r²SCAN predicts that Ca(BF4)2 (I41/acd) has a density of 2.41 g/cm³, an energy above competing phases of 69 meV/atom and a cohesive energy of 5.35 eV/atom. optB86b-vdW predicts that I1 O47 Ru11 Tl1 (P1) has a density of 3.80 g/cm³ and an energy above competing phases of 38 meV/atom. r2SCAN+rVV10 gives K2SmP2S7 (C2) a density of 2.74 g/cm³ and an energy above competing phases of -5 meV/atom. r²SCAN predicts that Al2 Ge1 O5 (Pnma) has a density of 3.91 g/cm³, an energy above competing phases of 31 meV/atom and a cohesive energy of 5.89 eV/atom.